{"compound": "Si(100)-(2×1), with one Br on each dimer atom", "system": "surface Br atom (bonded to Ga of the adsorbate; 2.7 Å above the adsorbate-free surface's top heavy atom) beside reacted GaMe3 (split into C2H6BrGa (with Br from the slab, with no bond to the surface) and CH3 (on Si)), coverage 0.85 per nm²", "method": "PBEsol ΔSCF on r²SCAN+rVV10 geometries", "remark": "its lab check passed, but had no case like this; other products may be lower", "binding energy Eb of the bromine 3d5/2 level with respect to the vacuum level of the surface without adsorbates (calibrated to one measured line) [eV]": 74.04}
{"compound": "CuAu-I ordered InGaAs2", "space_group": "P-4m2", "system": "Ag on Ga's site, net spin 1 μB at charge -1 and 0 μB at charge -2", "method": "HSE06", "remark": "from an extrapolated curve; such barriers missed their lab check, and real ones can be far lower", "classical hole trapping barrier from configuration-coordinate potential energy curves, defect charge -2 before capture [eV]": 0.48}
{"compound": "the reaction HI* → H* + I* on Al/Rh-terminated RhAl(110) precovered with 7.9 P per nm²", "system": "1.01 nm² cell", "method": "RPBE//rev-vdW-DF2", "remark": "the layer has a lower arrangement that the search missed; the search may have missed a lower arrangement of the layer; no saddle, as the path falls straight to the products; a reactant or product has no intact minimum", "maximum energy along the proposed reaction path, relative to the gas-phase reactant [eV]": 0.09}
{"compound": "SiO2", "space_group": "No. 152", "system": "cleavage fracture on (10-10) planes, α-quartz structure, cut between atomic planes 0.61 Å apart, with Si outermost on one side and O on the other", "method": "r²SCAN+rVV10 on r²SCAN geometries", "remark": "not checked against measurements; may depend on the slab's thickness", "unrelaxed work of separation (both surfaces combined) [J m-2]": 6.65}
{"compound": "a single Ir adatom on Au(111) under 3% of biaxial tension", "method": "r²SCAN+rVV10", "remark": "functionals disagree on its spin", "E(hcp) − E(fcc) [eV]": 0.051}
{"compound": "bare Mo(110)", "system": "band of the antisymmetric C-H stretch of CH3 bonded to N (2 modes per cell) at the reacting site before the step NMe2* → MeN=CH2* + H* (earlier: NMe2 is adsorbed alone), 1.1 nm² cell", "method": "r²SCAN+rVV10", "remark": "such values missed their lab check in r2SCAN+rVV10", "ω_harm (lowest mode of the band) [cm-1]": 3024, "harmonic frequency ω of the band's highest-frequency mode [cm-1]": 3029}
{"compound": "monoclinic ZrO2", "system": "La–Y defect pair (LaZr–YZr), in its lowest form at each charge", "method": "r2SCAN", "remark": "the pair may not be bound; its two charges lie on unlike sites or axes; not checked against measurements", "(0/2−) charge transition level above the VBM [eV]": 0.32, "d(ET − EV)/dp, 0/-2 level [meV/GPa]": 10, "linear pressure coefficient of E_CBM − ε(0/-2) [meV/GPa]": -9}
{"compound": "aqueous reaction in which the HO2⁻ anion oxidizes the gallium–phosphorus bond of the GaP model cluster Ga(OH)2(H2O)-PH2", "system": "3 further explicit waters, etchant at 1 mol/L, multistep oxidation", "method": "LC-ωPBE-D3(BJ)/SMD//B3LYP-D4", "remark": "this method missed its lab check; the metal has fewer neighbors than in many solids, so may react far more easily than its film; the metal may hold too few waters; ωB97M-V's barriers on metals are below measured ones", "log10 of the Eyring rate constant per bond (s⁻¹) at 25 °C and 1 M etchant": -9.8}
{"compound": "amorphous In-Ga-Zn-O (In:Ga:Zn = 1:3:2)", "system": "O atom (neighbours Ga at 1.85 Å (which has 4 O), Zn at 1.93 Å (4 O), In at 2.12 Å (4 O); 2.63 Å from the defect) at an O vacancy (charge +2; the missing O was bonded to 2 Ga; nearest metals Ga at 1.6 Å, Ga at 2.7 Å, Zn at 2.8 Å, Ga at 3.1 Å and In at 3.5 Å), 1 eV broadening, energy scale calibrated to ZnO's measured peak", "method": "r²SCAN with half a core hole", "remark": "such values missed their lab check; a learned potential made the glass; includes a lasting rearrangement of the glass", "E_onset (O K-edge, σ = 0.25 Mb) [eV]": 531.81, "center of mass of the O K-edge XAS spectrum between 528 and 548 eV [eV]": 538.69, "X-ray absorption peak energy Ep (O K edge, 1st of 3 peaks) [eV]": 534.0, "O K-edge absorption peak energy (2nd of 3 peaks) [eV]": 536.6, "energy of the 3rd of 3 peaks in the O K-edge XAS spectrum [eV]": 542.0}
{"compound": "subsurface interstitial B under the Si-terminated PtSi(011) surface", "system": "axes b < a < c, 1.3 B atoms/nm², most stable site up to 2.37 Å deep", "method": "rev-vdW-DF2", "remark": "a host atom moved far off its site", "largest shift in a host atom's position [Å]": 1.26, "host deformation energy [eV]": 2.61}
{"compound": "amorphous In-Ga-Zn-O (In:Ga:Zn = 3:1:2)", "system": "In atom (bonded to 5 O; to 6 O without the defect; 3.93 Å from the defect) at an O vacancy holding two H (charge +2; as one H on metal and a hydroxyl; the missing O was bonded to 1 In and 2 Zn; nearest metals Zn at 1.9 Å, Zn at 2.0 Å, In at 2.1 Å, In at 3.3 Å and Ga at 3.4 Å)", "method": "r2SCAN", "remark": "not checked against measurements; a learned potential made the glass; without the cell's charged background, about 0.2 eV higher per unit of positive charge; with the core hole its sign may differ", "initial-state ΔBE(In 1s) vs. the In mean in the defect-free film [eV]": 0.22, "In 1s binding energy shift in the initial-state approximation, relative to the same atom without the defect [eV]": 0.29}
{"compound": "interstitial Cl in the subsurface of Si-terminated TaSi2(10-12)", "system": "1.0 Cl atoms/nm², most stable site up to 2.15 Å deep", "method": "rev-vdW-DF2", "remark": "a host atom moved far off its site; metastable, as a structure with a displaced host atom lies over 1 eV lower", "height of the chlorine atom over the uppermost atoms of the pristine surface [Å]": -2.85, "Cl–Ta NN distance [Å]": 2.30, "Cl–Si NN distance [Å]": 2.59, "Cl Bader charge [e]": -0.76}
{"compound": "amorphous In-Ga-Zn oxide (In:Ga:Zn = 1:1:4)", "system": "O atom (bonded to 1 Ga and 2 Zn; to 1 Ga and 3 Zn without the defect; 2.63 Å from the defect) at interstitial H (charge -1; as a hydroxyl; nearest metals Ga at 2.4 Å, Ga at 2.6 Å, Ga at 2.6 Å, Zn at 2.7 Å and Zn at 2.8 Å)", "method": "r2SCAN", "remark": "not checked against measurements; a learned potential made the glass; it may ionize in a larger cell; metals trap two of the electrons, and in HSE06 such forms are almost never as stable as charge +1; includes a lasting rearrangement of the glass; without the cell's charged background, about 0.2 eV higher per unit of positive charge; with the core hole its sign may differ", "initial-state ΔBE(O 1s) vs. the O mean in the defect-free film [eV]": -0.11, "O 1s binding energy shift in the initial-state approximation, relative to the same atom without the defect [eV]": -0.08}
{"compound": "vapor-phase conversion of Ru(CO)4 into RuH(SH)(CO)4 via H2S oxidative addition", "method": "ωB97X-D3(BJ)", "change in entropy from reactants to products at 298 K and 1 bar [J/(mol K)]": -156.4, "zero-point energy difference (products minus reactants) [kJ/mol]": 10.0}
{"compound": "NbAl3 (1 0 1) surface", "space_group": "No. 139", "system": "D022 structure, 17.5 Å slab, with a stepped cut in a cell of 5.07 × 7.42 Å at 73°, for the Nb atom 1.64 Å below the outermost atom", "method": "r2SCAN", "remark": "r2SCAN probably overstates the clean faces' magnetism", "Bader atomic charge (minimum of 2 unique values) [e]": -0.39, "net Bader charge, the higher of its 2 different values [e]": -0.34, "shorter of the 2 distinct Nb–Al nearest-neighbour distances [Å]": 2.667, "d_min(Nb–Al), higher of 2 distinct values [Å]": 2.674, "minimum of the 2 distinct atomic moments [μ_B]": 0.32, "atomic magnetic moment, the higher of its 2 distinct values [μ_B]": 0.36}
{"compound": "the reaction CO* → C* + O* on Al-terminated Ni2Al3(10-11)", "method": "RPBE//rev-vdW-DF2", "reaction barrier measured from the adsorbed reactant [eV]": 0.56, "ETS − E(gas-phase reactant) [eV]": -0.19}
{"compound": "h-BN", "system": "Al–O defect pair (AlB–ON), at the measured lattice, charge 0, spin 1/2, about Cs symmetry, nucleus: B with 3 N at 1.44 to 1.45 Å, 2.56 Å from the atom with the most spin, mean of 2 alike", "method": "HSE06", "remark": "in a test radical the isotropic part was over 25% off the all-electron value", "A(¹¹B) principal value (smallest in magnitude) [MHz]": -0.54, "intermediate-magnitude principal value of A(¹¹B) [MHz]": 1.59, "largest-magnitude principal value of the ¹¹B hyperfine tensor [MHz]": -3.03, "core-polarization correction to the ¹¹B Fermi-contact hyperfine coupling [MHz]": -1.82}
{"compound": "Ir(111), with a quarter layer of O in fcc hollows (2×2)", "system": "C atom (bonded to 3 H and N; C-N 1.45 Å) of intact adsorbed AlH3(NMe3), coverage 0.98 per nm²", "method": "PBEsol ΔSCF on r²SCAN+rVV10 geometries", "remark": "its lab check passed, but had no case like this; at best metastable, as a reacted form is lower", "EB(C 1s) (EF = 0, calibrated to one experimental line) [eV]": 284.33}
{"compound": "amorphous Ga-Zn oxide (Ga:Zn = 5:1)", "system": "O atom (bonded to 3 Ga at 1.83 to 1.90 Å), defect-free, quenched sample 6", "method": "LAK on r²SCAN geometries", "remark": "such values missed their lab check; a learned potential made the glass", "¹⁷O quadrupole coupling C_Q (eQV_zz/h) [MHz]": 6.22}
{"compound": "BAs", "space_group": "No. 216", "system": "B-site Si at the 30° As-core Shockley partial, Burgers vector 1/6⟨112⟩, line along ⟨110⟩, glide plane (111), core structure: glide set, with its core atoms paired along the line, one defect per 13.5 Å of line", "method": "HSE06 on r²SCAN geometries", "remark": "the same calculation in r2SCAN missed its lab check in Si; includes the potential of a charged line, which depends on the cell", "defect–dislocation interaction energy, attraction counted as positive, Fermi energy 0.12 eV above the valence band edge [eV]": 0.37, "defect–dislocation interaction energy, attraction counted as positive, Fermi energy 1.16 eV above the valence band edge [eV]": 1.25}
{"compound": "interstitial H in amorphous In-Ga-Sn-Zn oxide (In:Ga:Sn:Zn = 2:1:1:2)", "system": "mean over samples", "method": "DD-PBE0", "remark": "a learned potential made the glass; the activation energy is too high, to judge by measurements on In-Ga-Zn oxides", "percolation threshold energy for long-range hopping above the most stable site, charge state +1 [eV]": 1.40}
{"compound": "the second intermediate in the aqueous cleavage of the Si-Si bond of SiH2(SiH3)-SiH3 (a cluster model of silicon) by F⁻", "system": "4 further explicit waters, etchant at 1 mol/L, associative path; at this point: with the bond broken and a new group on the center", "method": "ωB97M-V/SMD//B3LYP-D4", "IAO atomic charge at the Si centre [e]": 0.90, "leaving-silicon IAO charge [e]": -0.29}
{"compound": "C-type Y2O3", "system": "Hf–Zr defect pair (HfY–ZrY), charge +1, spin 1/2, on the Y site with 6 O at a mean 2.28 Å and the Y site with 6 O at a mean 2.28 Å, about C1 symmetry, nucleus: O with 4 Y at 2.23 to 2.30 Å, 4.45 Å from the atom with the most spin", "method": "PBEsol on HSE06 geometries", "isotropic hyperfine interaction with the oxygen-17 nucleus [MHz]": -9.78, "A_dip(¹⁷O) (A∥ = A_iso + 2A_dip) [MHz]": -2.73, "e²qQ/h for ¹⁷O [MHz]": -0.77, "integrated spin magnetization in the atom's Voronoi volume [electrons]": 0.051}
{"compound": "Hf_Zn-doped Zn2SnO4 (P4122) at 6.25% site fraction, 1.5×10²¹ Hf/cm³", "system": "periodic array of neutral dopants, site beside 6 O, at the undoped r2SCAN lattice, site symmetry 2, no spin-orbit coupling", "method": "TASK on r²SCAN geometries", "remark": "the same calculation in HSE06 missed its lab check; another form is close in energy, and other methods may prefer it", "calculated band-gap change ΔEg for jellium electron doping of the pure host to the same carrier concentration [eV]": -0.104, "blue shift of the absorption edge of the undoped host at the same electron concentration in jellium [eV]": 1.736, "optical mass of the pristine host at the same free-electron density with compensating jellium [mₑ]": 0.607, "unscreened Drude plasma energy with the dopants replaced by jellium at the same free-electron density [eV]": 2.65}
{"compound": "a parallel bilayer of GaSe-type AlS on PtS2 in AbC AbbA stacking", "system": "sites lettered from the bottom, anions in capitals, strained to a common lattice", "method": "rev-vdW-DF2", "remark": "not checked against measurements", "valence-band maximum (VBM) vs. vacuum above the slab [eV]": -5.997, "conduction band minimum relative to the top vacuum level [eV]": -4.513}
{"compound": "gaseous Sn(MeCp)2", "system": "name: bis(methylcyclopentadienyl)tin", "method": "binary-encounter-Bethe (BEB) theory on Hartree-Fock orbitals with an ωB97M-V threshold", "remark": "this method missed its lab check", "peak value of the total electron ionisation cross-section Q_ion [Å²]": 31.7}
{"compound": "the aqueous cleavage of the Si-O bond of SiF3-OSiH3 (a cluster model of SiO2) by acid hydrolysis with H3O⁺", "system": "1 further explicit water, etchant at 1 mol/L, associative path", "method": "r²SCAN-D4/SMD//B3LYP-D4", "remark": "this method missed its lab check; in ωB97M-V/SMD it lies below a neighboring minimum, so is no barrier from that side; with so few waters the separated reactants lie too high, so the etchant seems too reactive", "ΔG(TS3, Si–O cleavage) vs. separated reactants at 25 °C [kJ/mol]": 81.3}
{"compound": "VN", "space_group": "P-6m2", "system": "dissolved Os, rich limits set by the pure elements or spontaneous vacancies, ignoring other compounds", "method": "optB86b-vdW on r²SCAN geometries", "remark": "not checked against measurements", "activation energy for interstitial diffusion at equilibrium under V-rich conditions, referenced to the most stable site [eV]": 10.50, "activation energy for interstitial diffusion at equilibrium under N-rich conditions, referenced to the most stable site [eV]": 13.24}
{"compound": "thermal ALD of CuAl2 on Al/Cu-terminated θ-CuAl2(101) from [CuI]3, then Al(CH3)3", "system": "doses: 10 Pa for 2 s then 100 Pa for 10 s, with 5 s purges", "method": "a mean-field microkinetic model on r²SCAN+rVV10//rev-vdW-DF2 (worse than guessing on published processes)", "remark": "this model missed its lab check; growth may be false or begin too cold, as the functionals may put it too far downhill; growth from the precursor alone may be false; saturation is unsure, as dense layers rebuild the surface; no growth of CuAl2, with solid C favoured; the co-reactant alone keeps depositing its own metal; not yet steady; a gap in growth may be false, as a full layer can jam in the model", "net Al growth per cycle at 300 °C [atoms/nm²]": 0.75, "net Cu growth per cycle at 300 °C [atoms/nm²]": 0.069}
{"compound": "TaN", "space_group": "No. 187", "system": "V_N–S complex, S next to 6 Ta and 8 N", "method": "PBEsol on rescaled r²SCAN geometries", "remark": "not checked against measurements; the small cell strains the interstitial, raising its energy", "binding energy Eb between the vacancy and the S interstitial (zero-point vibrations omitted, positive if binding is favourable) [eV]": 8.89, "zero-point-corrected vacancy binding energy E_bind of interstitial S (ZPE from r2SCAN, positive when binding is favorable) [eV]": 8.89}
{"compound": "Ga-Zn-O in the amorphous phase (Ga:Zn at. ratio 1:1)", "system": "Zn atom (bonded to 4 O; 2.53 Å from the defect) (the lower in shift of 2 such) at an O vacancy holding two H (charge +2; as one H on metal and a hydroxyl; the missing O was bonded to 1 Ga and 2 Zn; nearest metals Ga at 1.7 Å, Zn at 2.1 Å, Zn at 2.1 Å, Zn at 2.9 Å and Zn at 3.8 Å)", "method": "r2SCAN", "remark": "not checked against measurements; a learned potential made the glass; without the cell's charged background, about 0.2 eV higher per unit of positive charge; with the core hole its sign may differ", "initial-state ΔBE(Zn 1s) vs. the Zn mean in the defect-free film [eV]": -0.05, "Zn 1s binding energy shift in the initial-state approximation, relative to the same atom without the defect [eV]": 0.52}
{"compound": "bare, unpassivated (001) surface of the monoclinic polymorph of HfO2", "system": "Cl atom (bonded to 2 Hf of the surface) of reacted AlCl3 (split into AlCl2 (on Hf and O) and Cl (on Hf)), coverage 0.95 per nm²", "method": "HSE06 ΔSCF on r²SCAN+rVV10 geometries", "remark": "not checked against measurements; the surface is metastable, as it has a lower form; other products may be lower", "Cl 2p3/2 XPS chemical shift referenced to the Cl atom bonded to Al in the free AlCl3 molecule [eV]": -1.56}